| Crystal | Symmetry | Functional | Remark | ΔE_mix vs. I4/mmm Au₄InSnSb₂ and I4/mmm Au₄InPbSb₂ [meV/atom] |
|---|---|---|---|---|
| Au8In2SnPbSb4 | Cmmm | r2SCAN+SOC | doubtful: it includes the strain energy of another functional's geometry | -2.324 |